First-principles data

r²SCAN+rVV10 predicts that P63/mmc WB2(0001) on C2/c CaGa4O7(20-1) (remark: this method failed a lab check: work of separation) has a work of separation (WoS) of 2.11 J/m^2.
r²SCAN+rVV10 predicts that the NaF(001)–CuPd(110) interface (remark: this method failed a lab check: a work of adhesion's change between two substrates) has an interfacial cleavage energy of 0.45 J/m^2, a metal–substrate work of adhesion W_a (not exceeding 2σ_metal) of 0.45 J/m^2 and a contact angle (CA) of 140 deg.